Relaxed structures from a DFT study of In on Al's site near the interface of amorphous Al2O3 on amorphous InGa3Zn2O8

They can include metastable forms and reference structures, such as a clean host or a free molecule. Learned potentials proposed many of the starting structures, and made any amorphous part.

A periodic cell (Al51Ga30In11O158Zn20), relaxed in r2SCAN:
270
Lattice="11 0 0 0 11 0 0 0 25.3497" pbc="T T T"
O 7.862 9.388 0.244
O 0.306 9.928 0.317
Ga 8.337 3.979 0.388
In 2.514 3.891 0.499
Zn 7.541 0.307 0.676
Zn 3.6 0.655 0.704
O 5.571 7.239 0.709
Ga 9.6 9.106 0.946
Ga 5.528 5.243 0.97
Ga 3.485 7.371 1.004
O 5.803 3.164 1.214
O 3.685 5.483 1.161
O 9.027 5.498 1.224
O 1.565 7.753 1.192
In 0.05 6.218 1.265
O 3.022 2.257 1.7
O 8.959 2.831 1.69
O 3.31 10.058 1.72
O 0.374 0.994 1.841
Zn 10.905 2.87 1.794
Zn 1.45 9.703 1.944
O 8.997 10.557 2.146
O 6.272 0.327 2.174
O 0.853 4.458 2.312
O 9.898 7.813 2.338
Ga 6.037 2.066 2.627
O 6.01 5.505 2.794
Zn 8.358 6.413 2.833
O 3.95 7.805 2.804
O 7.273 7.987 3.096
Ga 10.28 0.356 3.217
Zn 8.68 3.638 3.389
Ga 5.641 7.277 3.362
Ga 2.836 1.983 3.477
Ga 3.869 9.825 3.451
In 7.299 10.005 3.462
O 0.394 9.822 3.633
O 0.962 6.705 3.843
O 4.654 2.521 3.875
Zn 4.793 4.552 3.909
O 7.256 2.401 3.982
Ga 10.729 8.066 3.981
O 2.878 0.308 4.123
Ga 1.294 4.8 4.081
O 9.994 1.87 4.302
Zn 2.802 7.124 4.339
O 8.704 5.231 4.362
O 5.439 9.746 4.396
O 1.764 2.932 4.579
O 3.124 5.202 4.676
O 8.691 10.662 4.919
O 2.971 8.895 5.052
O 5.185 7.208 5.181
Zn 1.633 10.333 5.159
Ga 8.308 1.488 5.255
Ga 5.51 2.421 5.569
O 5.903 4.239 5.625
O 10.013 7.959 5.633
O 0.525 4.686 5.813
Zn 10.681 2.915 5.893
Ga 4.648 8.843 5.989
O 6.659 1.108 6.151
In 7.785 4.985 6.276
Zn 4.778 5.833 6.397
O 8.749 2.845 6.523
In 2.436 3.824 6.534
Zn 10.737 6.299 6.606
O 4.051 2.413 6.723
In 9.104 9.533 6.695
O 0.521 10.27 6.673
O 4.54 10.439 6.996
O 7.065 9.126 7.186
O 0.942 2.436 7.436
O 1.358 7.034 7.414
Ga 6.314 10.781 7.447
O 9.202 5.704 7.525
O 6.289 6.006 7.639
O 3.626 5.067 7.735
Ga 0.844 8.711 7.745
Zn 1.461 0.551 7.774
O 4.202 8.038 7.793
O 8.806 0.209 8.088
Ga 4.427 1.901 8.441
O 10.108 8.783 8.442
In 8.021 2.202 8.497
O 6.109 1.168 8.72
Zn 2.873 6.686 8.692
Ga 3.84 9.778 8.669
In 6.16 7.803 8.783
O 3.128 0.723 8.877
Ga 5.421 4.812 8.926
O 1.998 9.537 8.862
O 7.107 3.993 9.034
Ga 0.355 2.732 9.207
Zn 8.752 5.122 9.299
O 9.637 3.212 9.531
O 4.485 3.28 9.649
O 5.5 9.716 9.591
O 0.229 0.86 9.683
O 1.602 3.953 9.794
Ga 9.562 10.935 9.796
O 4.822 6.281 9.937
Ga 9.492 7.884 9.91
O 7.771 7.284 9.961
Zn 1.894 0.038 10.351
O 10.047 6.22 10.401
Zn 6.284 0.246 10.577
O 8.191 1.01 10.561
O 2.065 6.929 10.57
Ga 3.062 3.334 10.801
O 9.782 9.465 10.958
In 0.742 5.388 11.185
O 2.996 9.781 11.265
O 2.431 1.73 11.468
In 9.151 2.602 11.67
Ga 4.412 6.35 11.74
Zn 7.824 6.313 11.757
Ga 2.151 8.289 11.845
O 10.994 3.543 12.038
O 3.509 4.66 12.018
O 5.294 1.013 12.057
O 8.146 4.437 12.084
O 6.046 6.931 12.357
Zn 3.664 0.137 12.492
Ga 1.051 1.528 12.741
O 10.278 1.05 12.768
Ga 9.824 9.114 12.818
O 3.446 7.464 12.917
O 8.452 7.872 12.935
O 0.603 8.339 12.965
O 0.675 5.659 13.283
O 1.954 0.025 13.443
Ga 6.175 1.801 13.434
Ga 6.687 8.261 13.526
O 8.018 2.083 13.594
O 5.965 3.624 13.659
Zn 4.085 4.074 13.736
Al 0.16 4.068 13.823
Al 7.805 4.077 13.79
O 6.535 10.061 13.788
O 1.381 2.772 13.987
Al 0.681 7.081 14.27
O 9.68 10.055 14.389
O 9.52 4.012 14.517
Ga 9.423 0.966 14.552
O 7.482 5.623 14.679
Al 3.738 7.495 14.723
O 4.157 5.686 14.946
O 5.672 7.622 15.012
O 3.369 9.284 15.074
Al 2.013 10.465 15.086
O 5.518 1.331 15.154
O 2.083 6.844 15.274
O 10.28 7.325 15.279
Al 6.483 10.802 15.363
O 3.294 3.411 15.491
Al 5.854 5.805 15.532
Al 8.682 6.552 15.71
O 10.56 1.929 15.841
Al 1.487 2.504 15.768
O 0.812 4.305 15.762
Al 2.517 5.12 15.79
O 8.076 0.381 15.914
Al 9.92 9.038 15.886
O 2.301 0.937 16.005
O 0.668 9.677 15.983
O 8.244 8.292 16.063
Al 4.816 2.712 16.159
Al 9.835 3.625 16.313
O 5.822 4.148 16.449
O 5.766 9.743 16.564
Al 4.087 9.316 16.71
O 8.147 2.957 16.816
O 9.081 5.267 16.88
Al 6.655 8.162 16.875
O 6.765 6.368 16.992
O 4.096 7.628 17.093
Al 7.364 4.556 17.305
Al 8.024 1.322 17.421
O 2.555 5.262 17.548
O 2.958 10.2 17.628
O 4.343 1.973 17.657
O 1.605 2.582 17.714
Al 1.181 9.662 17.698
Al 2.735 1.038 17.864
Al 2.801 6.936 18.034
O 10.427 3.543 18.141
O 10.225 9.188 18.1
O 1.422 8.003 18.165
O 6.593 0.708 18.288
Al 1.178 4.353 18.337
O 9.437 0.92 18.417
O 0.964 0.225 18.532
Al 0.005 1.851 18.458
O 7.07 8.721 18.522
O 0.166 5.827 18.593
Al 9.486 5.134 18.911
Al 10.789 7.543 18.917
O 7.748 4.567 19.007
Al 5.164 1.56 19.195
O 9.051 6.953 19.248
Al 9.561 10.391 19.32
Al 6.475 10.205 19.354
O 3.399 0.955 19.655
O 3.321 6.709 19.705
O 4.855 9.31 19.709
Al 7.492 7.53 19.776
O 5.957 6.607 19.88
O 1.819 4.207 20.088
O 0.518 1.891 20.181
O 6.043 2.704 20.22
O 8.061 10.372 20.238
Al 1.115 0.173 20.417
Al 4.662 7.698 20.358
In 6.265 4.689 20.497
O 5.669 0.38 20.577
O 9.927 4.823 20.644
O 0.25 7.693 20.64
O 2.241 9.753 20.602
Al 3.91 10.532 20.665
Al 2.844 5.439 20.83
O 10.548 10.371 20.765
Al 1.252 2.986 21.282
Al 10.991 6.086 21.411
O 7.153 8.23 21.366
O 4.257 4.622 21.46
Al 1.798 8.219 21.543
Al 6.685 1.653 21.603
O 3.708 8.066 21.843
O 1.728 6.255 21.909
Al 7.875 9.697 21.887
O 8.386 2.359 22.037
Al 9.165 4.178 22.134
O 1.118 0.477 22.222
O 7.508 4.936 22.177
O 2.682 2.521 22.328
O 0.131 3.648 22.454
O 3.961 10.933 22.494
Al 10.773 10.296 22.613
O 7.004 0.062 22.707
Al 4.173 3.41 22.724
O 9.935 6.095 22.817
O 9.293 9.21 22.844
O 5.687 2.48 22.873
Al 2.557 0.864 23.061
O 0.964 8.914 23.053
O 5.186 6.329 23.416
Al 6.789 5.786 23.516
Al 4.313 7.797 23.46
Al 5.418 10.771 23.523
Al 9.366 7.553 23.581
Al 8.845 1.844 23.674
O 10.135 0.642 23.965
O 5.513 9.065 23.983
O 9.32 3.65 24.113
O 7.731 7.153 24.13
Al 0.108 3.945 24.157
O 4.107 3.468 24.49
O 2.992 7.99 24.606
O 2.161 0.563 24.713
Al 5.75 2.54 24.789
Al 1.17 8.431 24.794
O 5.168 0.805 24.919
O 7.56 1.895 24.888
O 6.75 4.654 24.932
O 1.002 5.19 24.978
O 10.393 7.741 25.015
Al 6.661 8.218 25.071
O 0.629 2.635 25.216
Al 0.488 0.782 25.324

A periodic cell (Al51Ga30In11O158Zn20), relaxed in HSE06:
270
Lattice="11 0 0 0 11 0 0 0 25.3497" pbc="T T T"
O 7.827 9.369 0.256
O 0.259 9.898 0.309
Ga 8.309 3.948 0.354
In 2.495 3.875 0.481
Zn 7.395 0.271 0.61
Zn 3.571 0.654 0.677
O 5.555 7.194 0.724
Ga 5.499 5.229 0.985
Ga 3.435 7.339 0.985
Ga 9.558 9.093 0.96
O 3.651 5.461 1.146
O 5.771 3.162 1.222
O 8.97 5.49 1.188
In 10.99 6.191 1.233
O 1.508 7.715 1.177
O 2.976 2.26 1.699
O 8.956 2.848 1.681
Zn 10.902 2.856 1.745
O 3.269 10.09 1.746
O 0.334 0.975 1.799
Zn 1.424 9.674 1.915
O 6.258 0.33 2.195
O 8.975 10.515 2.176
O 0.785 4.468 2.325
O 9.876 7.786 2.341
Ga 6.033 2.069 2.631
O 5.975 5.504 2.801
Zn 8.318 6.409 2.812
O 3.917 7.805 2.771
O 7.238 7.987 3.089
Ga 10.267 0.351 3.183
Ga 5.604 7.283 3.333
Zn 8.661 3.639 3.373
Ga 2.829 1.989 3.479
Ga 3.849 9.85 3.457
In 7.287 9.996 3.464
O 0.376 9.817 3.621
O 4.648 2.526 3.877
Zn 4.778 4.557 3.932
O 0.947 6.712 3.885
O 7.25 2.403 3.983
Ga 10.71 8.063 3.975
Ga 1.271 4.807 4.079
O 2.877 0.328 4.152
O 9.989 1.828 4.312
O 8.675 5.231 4.348
Zn 2.797 7.122 4.314
O 5.421 9.73 4.385
O 1.757 2.942 4.577
O 3.103 5.198 4.68
O 2.959 8.897 5.035
O 8.63 10.65 4.958
Zn 1.608 10.317 5.135
O 5.144 7.203 5.159
Ga 8.299 1.484 5.251
Ga 5.495 2.43 5.572
O 5.903 4.241 5.64
O 10.022 7.995 5.642
O 0.521 4.685 5.817
Zn 10.686 2.907 5.891
Ga 4.621 8.835 5.971
O 6.643 1.128 6.152
In 7.79 4.973 6.255
Zn 4.795 5.848 6.421
O 8.746 2.838 6.521
In 2.439 3.846 6.519
Zn 10.746 6.318 6.597
O 4.047 2.429 6.736
In 9.107 9.546 6.713
O 0.574 10.285 6.706
O 4.543 10.421 6.992
O 7.09 9.148 7.235
Ga 6.308 10.79 7.421
O 0.958 2.466 7.453
O 9.196 5.704 7.493
O 1.331 7.054 7.47
O 3.619 5.074 7.738
O 6.305 6.001 7.656
Zn 1.489 0.591 7.774
O 4.221 8.03 7.786
Ga 0.857 8.741 7.785
O 8.847 0.236 8.1
Ga 4.438 1.908 8.446
In 8.038 2.202 8.503
O 10.115 8.825 8.469
O 6.12 1.161 8.715
Zn 2.872 6.688 8.697
Ga 3.86 9.766 8.663
In 6.175 7.809 8.783
O 3.148 0.719 8.873
Ga 5.449 4.818 8.946
O 2.038 9.507 8.917
O 7.127 3.985 9.053
Ga 0.378 2.738 9.224
Zn 8.79 5.115 9.264
O 9.657 3.21 9.54
O 4.489 3.289 9.647
O 5.494 9.702 9.61
O 0.26 0.869 9.701
O 1.61 3.958 9.838
Ga 9.594 10.947 9.803
Ga 9.499 7.906 9.922
O 4.867 6.284 9.961
O 7.783 7.308 9.97
Zn 1.937 0.04 10.359
O 10.07 6.238 10.38
Zn 6.299 0.243 10.571
O 8.222 1.021 10.571
O 2.12 6.908 10.628
Ga 3.083 3.348 10.821
O 9.79 9.477 10.984
In 0.741 5.404 11.191
O 3.008 9.793 11.324
O 2.449 1.746 11.492
In 9.175 2.608 11.678
Zn 7.838 6.316 11.739
Ga 4.435 6.36 11.757
Ga 2.209 8.283 11.886
O 0.005 3.554 12.049
O 3.564 4.66 12.036
O 5.324 1.034 12.056
O 8.196 4.454 12.112
O 6.075 6.925 12.39
Zn 3.695 0.149 12.52
O 10.31 1.083 12.807
Ga 1.089 1.543 12.781
Ga 9.864 9.105 12.838
O 3.496 7.461 12.972
O 8.505 7.85 12.956
O 0.641 8.335 12.974
O 0.675 5.66 13.287
Ga 6.197 1.875 13.393
O 1.99 0.062 13.492
Ga 6.742 8.26 13.511
O 8.039 2.11 13.594
O 6.005 3.682 13.663
Al 0.173 4.069 13.815
Zn 4.123 4.136 13.771
Al 7.844 4.089 13.803
O 6.573 10.052 13.755
O 1.401 2.805 14.019
Al 0.736 7.079 14.264
O 9.731 10.046 14.411
O 9.555 4.008 14.548
Ga 9.461 0.961 14.561
O 7.523 5.61 14.757
Al 3.76 7.505 14.809
O 4.221 5.713 15.008
O 5.537 1.38 15.102
O 5.783 7.623 15.058
O 3.402 9.301 15.08
Al 2.057 10.49 15.128
O 2.115 6.817 15.271
O 10.364 7.318 15.304
Al 6.495 10.86 15.29
O 3.331 3.448 15.515
Al 5.902 5.805 15.587
Al 8.798 6.53 15.673
Al 1.525 2.527 15.797
O 0.849 4.305 15.843
O 8.087 0.392 15.883
O 10.593 1.916 15.864
Al 2.555 5.143 15.858
Al 9.989 9.03 15.915
O 2.348 0.974 16.023
O 8.303 8.251 16.022
O 0.721 9.681 16.001
Al 4.841 2.716 16.16
Al 9.905 3.591 16.334
O 5.882 4.145 16.455
O 5.761 9.815 16.472
Al 6.639 8.245 16.672
Al 4.108 9.353 16.727
O 9.101 5.214 16.85
O 8.198 2.887 16.909
O 4.106 7.64 17.004
O 6.779 6.407 17.107
Al 7.436 4.448 17.27
Al 8.046 1.228 17.45
O 4.416 1.956 17.65
O 2.646 5.298 17.607
O 2.963 10.225 17.611
O 1.639 2.588 17.746
Al 1.217 9.662 17.727
Al 2.775 1.053 17.892
O 10.275 9.17 18.05
Al 2.94 6.974 18.144
O 10.438 3.517 18.171
O 1.502 8 18.197
O 6.633 0.593 18.303
Al 1.265 4.344 18.353
O 6.965 8.588 18.382
O 0.989 0.233 18.549
O 9.446 0.838 18.456
Al 0.013 1.819 18.485
O 0.244 5.791 18.578
Al 7.37 6.891 18.839
Al 9.577 5.125 18.876
Al 10.849 7.51 18.866
O 7.699 4.831 18.962
O 9.113 6.935 18.983
Al 5.235 1.495 19.187
Al 9.518 10.269 19.324
Al 6.444 10.037 19.352
O 3.47 0.962 19.636
O 4.767 9.319 19.588
O 3.514 6.75 19.782
O 6.083 6.605 20
O 1.869 4.23 20.104
O 0.529 1.896 20.201
O 6.131 2.695 20.159
O 8.025 10.068 20.214
Al 1.053 0.165 20.448
O 5.718 0.35 20.584
In 6.22 4.667 20.58
O 9.88 4.862 20.628
O 0.222 7.676 20.604
Al 4.953 7.856 20.625
O 2.201 9.789 20.598
Al 3.901 10.515 20.64
Al 2.897 5.499 20.839
O 10.498 10.357 20.752
Al 1.26 3.02 21.274
Al 10.986 6.086 21.413
O 4.245 4.584 21.496
Al 1.782 8.232 21.529
Al 6.679 1.646 21.597
O 6.257 8.625 21.638
O 1.718 6.273 21.883
O 3.622 8.149 21.886
Al 7.623 9.615 21.892
O 8.368 2.373 22.012
Al 9.146 4.215 22.152
O 7.473 4.933 22.219
O 1.032 0.429 22.251
O 2.634 2.481 22.334
O 0.126 3.699 22.42
O 3.941 10.953 22.476
Al 10.654 10.238 22.585
Al 4.127 3.353 22.726
O 9.132 9.111 22.736
O 7.028 0.123 22.756
O 5.664 2.481 22.849
O 9.903 6.075 22.808
Al 2.495 0.812 23.042
O 0.854 8.87 23.036
O 5.133 6.391 23.414
Al 6.712 5.786 23.536
Al 4.288 7.884 23.471
Al 5.398 10.78 23.504
Al 8.776 1.795 23.637
Al 9.313 7.524 23.574
O 10.05 0.576 23.947
O 9.302 3.624 24.086
Al 0.083 3.905 24.134
O 7.669 7.153 24.111
O 5.412 9.138 24.166
O 4.074 3.444 24.482
O 2.938 7.993 24.614
O 2.127 0.517 24.701
Al 5.732 2.562 24.782
Al 1.113 8.411 24.779
O 5.169 0.824 24.916
O 7.536 1.927 24.898
O 6.694 4.629 24.924
O 0.963 5.137 24.986
O 10.332 7.728 25.007
Al 6.611 8.208 25.092
O 0.602 2.587 25.169
Al 0.443 0.741 25.286

A periodic cell (Al51Ga30In11O158Zn20, charge -1, net moment 1 μB), relaxed in HSE06:
270
Lattice="11 0 0 0 11 0 0 0 25.3497" pbc="T T T"
O 7.843 9.37 0.237
Ga 8.316 3.96 0.343
O 0.265 9.894 0.293
In 2.493 3.876 0.481
Zn 7.489 0.29 0.65
Zn 3.569 0.654 0.68
O 5.549 7.188 0.69
Ga 9.566 9.087 0.949
Ga 5.498 5.224 0.98
Ga 3.439 7.342 0.981
O 3.651 5.463 1.139
O 5.761 3.165 1.21
O 8.978 5.501 1.167
In 0.001 6.19 1.242
O 1.513 7.718 1.17
O 2.972 2.259 1.693
Zn 10.907 2.846 1.745
O 8.961 2.85 1.656
O 3.271 10.079 1.732
O 0.333 0.964 1.793
Zn 1.42 9.686 1.912
O 8.975 10.535 2.141
O 6.264 0.334 2.175
O 0.798 4.459 2.309
O 9.877 7.793 2.334
Ga 6.031 2.072 2.621
O 5.979 5.508 2.79
Zn 8.318 6.413 2.795
O 3.928 7.803 2.763
O 7.235 7.999 3.049
Ga 10.258 0.351 3.191
Ga 5.612 7.284 3.337
Zn 8.691 3.628 3.369
Ga 3.849 9.845 3.447
Ga 2.829 1.992 3.478
In 7.285 10.005 3.458
O 0.374 9.818 3.617
O 0.949 6.71 3.848
O 4.648 2.523 3.868
Zn 4.783 4.557 3.927
O 7.258 2.412 3.956
Ga 10.712 8.06 3.973
O 2.874 0.323 4.135
Ga 1.276 4.804 4.07
O 9.987 1.862 4.283
O 8.685 5.24 4.321
Zn 2.796 7.122 4.3
O 5.423 9.729 4.374
O 1.758 2.946 4.571
O 3.105 5.206 4.665
O 8.664 10.665 4.915
O 2.966 8.892 5.025
Zn 1.615 10.313 5.136
Ga 8.297 1.497 5.234
O 5.165 7.203 5.157
Ga 5.484 2.43 5.572
O 5.902 4.24 5.625
O 10.034 7.996 5.643
O 0.522 4.701 5.805
Zn 10.681 2.921 5.89
Ga 4.631 8.836 5.967
O 6.64 1.115 6.115
In 7.802 4.984 6.229
Zn 4.811 5.843 6.417
O 8.732 2.858 6.501
In 2.436 3.857 6.526
Zn 10.754 6.323 6.607
O 4.037 2.423 6.734
In 9.116 9.558 6.699
O 0.599 10.285 6.72
O 4.55 10.425 6.988
O 7.094 9.146 7.215
O 0.947 2.485 7.448
Ga 6.322 10.795 7.406
O 9.197 5.713 7.489
O 1.323 7.057 7.508
O 3.635 5.078 7.738
O 6.323 5.992 7.651
Zn 1.498 0.624 7.755
O 4.235 8.029 7.768
Ga 0.864 8.753 7.813
O 8.833 0.249 8.072
Ga 4.434 1.905 8.444
In 8.033 2.218 8.487
O 10.116 8.873 8.497
O 6.119 1.16 8.703
Zn 2.901 6.701 8.687
Ga 3.87 9.764 8.658
In 6.192 7.806 8.771
O 3.142 0.712 8.878
Ga 5.457 4.816 8.948
O 2.062 9.468 8.96
O 7.129 3.989 9.111
Ga 0.372 2.743 9.226
Zn 8.791 5.128 9.259
O 9.648 3.214 9.53
O 5.493 9.688 9.618
O 0.258 0.869 9.7
O 4.494 3.282 9.652
O 1.624 3.961 9.826
Ga 9.595 10.924 9.77
O 4.875 6.291 9.95
Ga 9.507 7.911 9.934
O 7.795 7.29 9.974
Zn 1.923 0.031 10.356
O 10.107 6.248 10.361
Zn 6.303 0.235 10.563
O 8.221 0.996 10.566
O 2.203 6.912 10.672
Ga 3.089 3.348 10.82
O 9.789 9.474 11.006
In 0.78 5.426 11.157
O 2.997 9.821 11.365
O 2.45 1.762 11.528
In 9.143 2.591 11.645
Zn 7.803 6.306 11.738
Ga 4.386 6.386 11.732
Ga 2.211 8.308 11.921
O 10.994 3.544 11.972
O 3.548 4.67 12.039
O 5.33 1.044 12.053
O 8.221 4.46 12.14
O 6.044 6.929 12.384
Zn 3.686 0.192 12.524
O 10.307 1.124 12.844
Ga 1.091 1.567 12.813
Ga 9.849 9.091 12.848
O 3.489 7.471 13.006
O 8.488 7.835 12.974
O 0.637 8.328 12.997
O 0.644 5.649 13.279
Ga 6.193 1.883 13.394
O 1.986 0.096 13.523
Ga 6.722 8.257 13.504
O 8.033 2.122 13.613
O 6.003 3.689 13.673
Al 0.084 4.056 13.679
Al 7.843 4.081 13.818
Zn 4.127 4.16 13.767
O 6.569 10.049 13.759
O 1.321 2.867 14.064
Al 0.731 7.059 14.27
O 9.729 10.042 14.419
Ga 9.46 0.962 14.577
O 9.57 4.016 14.57
O 7.524 5.601 14.771
Al 3.753 7.501 14.832
O 4.225 5.713 15.03
O 5.533 1.379 15.104
O 5.786 7.621 15.066
O 3.389 9.301 15.095
Al 2.05 10.495 15.146
O 2.107 6.786 15.28
O 10.364 7.31 15.314
Al 6.492 10.861 15.29
O 3.326 3.443 15.508
Al 5.905 5.802 15.597
Al 8.796 6.526 15.684
Al 1.494 2.529 15.834
O 8.084 0.388 15.889
O 10.586 1.909 15.895
Al 2.577 5.13 15.894
Al 9.988 9.025 15.92
O 2.339 0.983 16.035
O 8.306 8.246 16.036
O 0.716 9.682 16.015
O 0.88 4.288 16.091
Al 4.835 2.713 16.16
Al 9.92 3.591 16.361
O 5.879 4.14 16.464
O 5.76 9.816 16.474
Al 6.638 8.245 16.674
Al 4.107 9.362 16.734
O 8.194 2.88 16.911
O 9.096 5.208 16.86
O 4.106 7.65 17.006
O 6.776 6.405 17.115
Al 7.434 4.438 17.277
Al 8.046 1.223 17.457
O 2.704 5.306 17.637
O 2.956 10.228 17.617
O 4.413 1.952 17.652
Al 1.212 9.656 17.741
O 1.633 2.548 17.793
Al 2.77 1.052 17.907
O 10.273 9.157 18.058
O 10.41 3.498 18.204
Al 2.952 6.983 18.157
O 1.506 7.996 18.203
O 6.63 0.585 18.305
Al 1.242 4.35 18.25
O 6.961 8.585 18.386
O 9.44 0.828 18.467
Al 0.008 1.812 18.515
O 0.23 5.792 18.546
O 0.973 0.213 18.575
Al 7.366 6.888 18.845
Al 9.574 5.118 18.883
Al 10.846 7.5 18.867
O 7.693 4.826 18.967
O 9.106 6.931 18.997
Al 5.235 1.487 19.188
Al 9.521 10.26 19.331
Al 6.444 10.031 19.361
O 3.475 0.954 19.642
O 4.765 9.315 19.588
O 3.514 6.767 19.799
O 6.077 6.6 20.001
O 1.841 4.24 20.068
O 0.515 1.877 20.231
O 6.135 2.689 20.152
O 8.026 10.064 20.217
Al 1.046 0.15 20.465
O 5.719 0.344 20.585
In 6.214 4.661 20.58
O 9.879 4.861 20.631
O 0.231 7.655 20.604
Al 4.951 7.852 20.631
O 2.2 9.778 20.597
Al 3.898 10.505 20.646
Al 2.885 5.483 20.81
O 10.494 10.338 20.765
Al 1.26 3.036 21.251
Al 10.998 6.067 21.421
O 4.232 4.566 21.467
Al 1.789 8.219 21.53
Al 6.678 1.643 21.594
O 6.263 8.624 21.627
O 1.732 6.262 21.884
O 3.627 8.167 21.891
Al 7.625 9.614 21.896
O 8.367 2.37 22.006
Al 9.144 4.215 22.152
O 7.472 4.932 22.214
O 1.035 0.402 22.266
O 2.628 2.477 22.319
O 0.139 3.716 22.413
O 3.942 10.955 22.474
Al 10.654 10.222 22.595
Al 4.12 3.351 22.715
O 9.131 9.104 22.74
O 7.027 0.123 22.754
O 5.663 2.487 22.838
O 9.904 6.069 22.81
Al 2.497 0.814 23.043
O 0.852 8.849 23.033
O 5.132 6.383 23.371
Al 6.709 5.787 23.529
Al 4.294 7.88 23.471
Al 5.397 10.784 23.508
Al 8.771 1.791 23.631
Al 9.315 7.517 23.576
O 10.043 0.571 23.946
O 9.303 3.621 24.07
Al 0.086 3.907 24.129
O 7.666 7.153 24.103
O 5.418 9.137 24.158
O 4.069 3.454 24.468
O 2.943 7.987 24.608
O 2.127 0.522 24.7
Al 5.726 2.559 24.776
Al 1.118 8.402 24.777
O 5.141 0.838 24.897
O 7.531 1.92 24.888
O 6.696 4.63 24.915
O 0.964 5.139 24.98
O 10.337 7.721 25.003
Al 6.619 8.215 25.09
O 0.597 2.585 25.159
Al 0.442 0.739 25.282
